Task: estimate the PBEsol result for corundum V$_{2}$O$_{3}$ (R-3c).
Answer: largest spin moment on one atom 1.013 μB
Experiment gives V2O3 (R-3c) an ordered moment of 1.2 μB (for V).

Task: estimate the optB88-vdW result for HfPtSe$_{4}$ (P2/m).
Answer: calculated band gap 0.2 eV